With RPBE ΔSCF on r²SCAN+rVV10 geometries, we obtain for an O atom (in CH2O; bonded to C, and to 2 Ta of the surface) of the adsorbed product of the step OMe* → H2C=O* + H* (earlier: OMe is adsorbed alone) on bare Ta(110) (coverage 0.81 per nm²) (remark: not checked against measurements; the product may have lower forms) a core-level O 1s binding-energy shift (relative to O bonded to H and C in gaseous MeOH, after adding the adsorbate-free surface's work function) of -2.91 eV.
Calculations on an O atom (neighbours Zn at 1.89 Å (which has 4 O), Zn at 1.91 Å (4 O), Ga at 2.15 Å (4 O), In at 2.44 Å (4 O); 3.12 Å from the defect) at an O vacancy holding one H (charge -1; as H on metal; the missing O was bonded to 1 In, 1 Ga and 2 Zn; nearest metals Zn at 1.9 Å, Zn at 2.0 Å, Ga at 2.0 Å, In at 2.2 Å and Zn at 2.8 Å) in amorphous In-Ga-Zn-O (In:Ga:Zn = 1:3:6) with HSE06 ΔSCF on r²SCAN geometries (remark: not checked against measurements; a learned potential made the glass; it may ionize in a larger cell; metals trap two of the electrons, and in HSE06 such forms are almost never as stable as charge +1; without the cell's charged background, about 0.2 eV higher per unit of positive charge) yield an O 1s binding energy relative to the average for oxygen in the defect-free film of -1.39 eV.
With r²SCAN ΔSCF, we obtain for an O atom (neighbours Ga at 1.78 Å (which has 5 O), Ga at 1.78 Å (4 O); 3.88 Å from the defect) at an O vacancy (charge 0; the missing O was bonded to 2 In and 2 Ga; nearest metals Ga at 1.0 Å, Ga at 2.2 Å, In at 2.2 Å, In at 2.8 Å and Ga at 3.2 Å) in amorphous In-Ga-O with In:Ga = 1:5 (remark: not checked against measurements; a learned potential made the glass) an O 1s binding energy relative to the average for oxygen in the defect-free film of -0.79 eV.
Calculations on an O atom (of a hydroxyl; neighbours In at 2.19 Å (which has 6 O), In at 2.27 Å (6 O), In at 2.29 Å (5 O); H at 0.973 Å; 0.97 Å from the defect) at interstitial H (charge -1; as a hydroxyl; nearest metals In at 2.6 Å, In at 2.7 Å, In at 2.7 Å, In at 2.9 Å and In at 3.5 Å) in am-In2O3 with LAK ΔSCF on r²SCAN geometries (remark: a learned potential made the glass; it may ionize in a larger cell; metals trap two of the electrons, and in HSE06 such forms are almost never as stable as charge +1; includes a lasting rearrangement of the glass; without the cell's charged background, about 0.2 eV higher per unit of positive charge) yield an O 1s binding energy relative to the average for oxygen in the defect-free film of 2.09 eV.
Calculations on an O atom (bonded to 1 H at 0.97 Å, 1 Zn at 2.01 Å and 1 In at 2.10 Å; bonded to the added H; 6.7 Å into the amorphous InGaZnO4 from the interface) at interstitial H (charge +1; 6.8 Å into the amorphous InGaZnO4 from the interface) in a stack of a-HfO2 on a-InGaZnO4 with r²SCAN ΔSCF on HSE06 geometries (remark: atoms' shifts narrowly missed their lab check; one small model of the interface) yield an O 1s core-electron binding energy shift (ΔCEBE), zeroed at the interior average of the amorphous InGaZnO4 film without the defect of 1.39 eV.
Calculations on an O atom (of a hydroxyl; neighbours In at 2.19 Å (which has 6 O), In at 2.24 Å (6 O), In at 2.48 Å (6 O); H at 0.979 Å; 0.98 Å from the defect) at interstitial H (charge +1; as a hydroxyl; nearest metals In at 2.5 Å, In at 2.7 Å, In at 2.9 Å, In at 3.0 Å and In at 3.1 Å) in amorphous In-Ga oxide (In:Ga = 3:1) with r²SCAN ΔSCF (remark: a learned potential made the glass; without the cell's charged background, about 0.2 eV higher per unit of positive charge) yield an O 1s binding energy relative to the average for oxygen in the defect-free film of 1.74 eV.
Calculations on an O atom (neighbours In at 2.11 Å (which has 5 O), In at 2.20 Å (5 O), In at 2.21 Å (5 O), In at 2.30 Å (4 O); 2.7 Å from the defect) at an O vacancy (charge 0; the missing O was bonded to 4 In; nearest metals In at 1.5 Å, In at 1.9 Å, In at 2.4 Å, In at 2.6 Å and In at 3.7 Å) in amorphous In-Ga-Zn-O (In:Ga:Zn = 10:1:1) with HSE06 ΔSCF on r²SCAN geometries (remark: not checked against measurements; a learned potential made the glass; includes a lasting rearrangement of the glass) yield an O 1s binding energy relative to the average for oxygen in the defect-free film of 0.04 eV.
With HSE06 ΔSCF, we obtain for an O atom (bonded to 2 Si at 1.61 to 1.65 Å with an angle of 148°; 1.9 Å from the defect's centre; 0.3 Å into the amorphous SiO2 from the interface) at a regular Si-Si bond with added H and OH (charge 0; 1.0 Å into the Si from the interface) in a stack of model of the nitrided Si(001)–SiO2 interface (remark: atoms' shifts narrowly missed their lab check; one small model of the interface) an O 1s core-level shift relative to the same atom in the defect-free structure of 0.14 eV.
With PBEsol ΔSCF on r²SCAN geometries, we obtain for the V_O-Al_La associate in A-type La2O3 (charge +2, on the O site with 6 La at 2.73 Å and the O site with 4 La at 2.37 to 2.45 Å, atom: O with 1 Al at 1.81 Å and 3 La at 2.38 to 2.43 Å, 1.8 Å from the defect) (remark: such values missed their lab check) an O 1s XPS chemical shift vs. the equivalent site in the defect-free crystal of 0.77 eV and an O 1s core-level binding energy shift relative to the average over O sites in the perfect crystal of 0.90 eV.
Calculations on an O atom (bonded to 2 Si at 1.61 to 1.69 Å with an angle of 116°; 3.0 Å from the defect's centre; 0.4 Å into the amorphous SiO2 from the interface) at a Ge dangling bond (backed by two Si and one Ge) (charge -1; 1.0 Å into the Si0.75Ge0.25 from the interface) in a stack of SiO2 on strain-free, (001)-oriented Si0.75Ge0.25 with HSE06 ΔSCF (remark: atoms' shifts narrowly missed their lab check; one small model of the interface; the alloy is an ordered stand-in) yield an O 1s core-level shift relative to the same atom in the defect-free structure of -0.61 eV.
Calculations on an O atom (bonded to 1 Zn at 1.96 Å, 2 In at 2.10 to 2.16 Å and 1 Ga at 2.14 Å; 5.0 Å from the defect's centre; 6.8 Å into the amorphous In3GaZn2O8 from the interface) at an O vacancy (charge +2; 6.8 Å into the amorphous In3GaZn2O8 from the interface) in a stack of a-Al2O3 on a-In3GaZn2O8 with PBEsol ΔSCF on HSE06 geometries (remark: atoms' shifts narrowly missed their lab check; one small model of the interface; includes a wider rearrangement of the stack; an unsure alignment) yield an O 1s core-electron binding energy shift (ΔCEBE), zeroed at the interior average of the amorphous In3GaZn2O8 film without the defect of 0.09 eV, an initial-state term of the O 1s XPS chemical shift, measured from the mean peak position within the amorphous In3GaZn2O8 layer of the model without the defect of 0.15 eV and a final-state contribution to the O 1s core-level shift relative to the mean line inside defect-free amorphous In3GaZn2O8 of -0.06 eV.
Calculations on an O atom (bonded to 3 Hf at 2.06 to 2.18 Å; 2.5 Å from the defect's centre; 0.8 Å into the amorphous HfO2 from the interface) at N on O's site with added H (charge 0; 0.9 Å into the amorphous In3GaZn2O8 from the interface) in a stack of a-HfO2 on a-In3GaZn2O8 with r²SCAN ΔSCF on HSE06 geometries (remark: atoms' shifts narrowly missed their lab check; one small model of the interface) yield an O 1s core-level shift relative to the same atom in the defect-free structure of -0.03 eV.
Calculations on an O atom (bonded to 3 Hf at 2.06 to 2.08 Å; 2.5 Å from the defect's centre; 3.5 Å into the monoclinic HfO2(010) from the electrode's outer plane) at an O vacancy (4.0 Å into the monoclinic HfO2(010) from the electrode's outer plane) in a stack of m-HfO2(010) between Mo(110) electrodes with LAK ΔSCF on r²SCAN geometries (remark: atoms' shifts narrowly missed their lab check; one small model of the interface; the shift's zero is unsure by a few tenths of an eV) yield an O 1s CLS vs. the average BE 3–5.5 Å from the metal in defect-free m-HfO2(010) of -0.19 eV.
Calculations on an O atom (of a hydroxyl; neighbours Ga at 1.95 Å (which has 5 O), Ga at 2.06 Å (5 O), In at 2.39 Å (6 O); H at 0.973 Å; 0.97 Å from the defect) at interstitial H (charge +1; as a hydroxyl; nearest metals Ga at 2.3 Å, Ga at 2.4 Å, In at 2.8 Å, Ga at 3.0 Å and Ga at 3.0 Å) in amorphous In-Ga-O with In:Ga = 1:2 with LAK ΔSCF on r²SCAN geometries (remark: a learned potential made the glass; without the cell's charged background, about 0.2 eV higher per unit of positive charge) yield an O 1s binding energy relative to the average for oxygen in the defect-free film of 1.77 eV.
Calculations on an O atom (bonded to C, and to Al of the surface) of intact adsorbed CO2 on Al2O3 (amorphous, 7.2 surface F per nm²) (surface coverage 0.90 nm⁻²) with PBEsol ΔSCF on r²SCAN+rVV10 geometries (remark: not checked against measurements; one small patch, and a learned potential made the glass; the surface is metastable, as it has a lower form) yield an O 1s core-level shift (CLS) from the line of O bound to C in gas-phase CO2 of 0.99 eV.
With r²SCAN ΔSCF on r²SCAN+rVV10 geometries, we obtain for an O atom (bonded to Mo, and to Pt of the surface) of intact adsorbed MoO2Cl2 on uncovered (111) face of platinum (surface coverage 0.94 nm⁻²) (remark: not checked against measurements; partly dissociated, with a bond stretched by over 18%) a ΔBE(O 1s) vs. O bonded to Mo in MoO2Cl2(g) (adsorbate-free surface work function Φ added) of -2.83 eV, an O 1s BE shift, initial-state part (adsorbate-free surface WF added, reference: O bonded to Mo in gas-phase MoO2Cl2) of 0.23 eV and an electronic relaxation part of the work-function-corrected oxygen 1s XPS shift vs. O attached to Mo in MoO2Cl2 vapour (Φ of the adsorbate-free surface added) of -3.06 eV.